At the r2SCAN+rVV10 level, the band of the rock of SiH2 bonded to C and Cl (mixed with the antisymmetric Si-C stretch of C bonded to four Si; skeletal bend at Si bonded to C, Cl and two Si; one mode per cell) at the reacting site after the step SiH2Cl2(g) → SiH2Cl* + Cl* (at the two atoms of one dimer (bare Si and bare C)) on otherwise H-covered Si(001)-2×1 (2.4 nm² cell) (remark: the product may have lower forms) shows a weight of the assigned motion in the band of 40 %.
According to r2SCAN+rVV10, the band of the Hf-Cl stretch of Cl bonded to Hf (the higher in wavenumber of 2 such; one mode per cell) at the reacting site after the step O-HfCl3* + N2H4 → O-HfCl2(NHNH2)* + HCl (earlier: HfCl4 binds at O-H and loses Cl as HCl) on α-cristobalite SiO2(101) with 4.9 single silanols per nm² (1.6 nm² cell) (remark: the product may have lower forms; less sure, as it couples to atoms that were held) has a weight of the assigned motion in the band of 68 %.
At the r2SCAN+rVV10 level, the band of the bend of OH bonded to two Hf (the 4th highest in wavenumber of 4 such; one mode per cell) at the reacting site after the step O-H* + Hf(OMe)4 → O-Hf(OMe)3* + MeOH on hydroxylated monoclinic HfO2(-111), with 2.3 terminal OH and 2.3 bridging OH per nm² (1.3 nm² cell) (remark: the product may have lower forms) shows a weight of the assigned motion in the band of 77 %.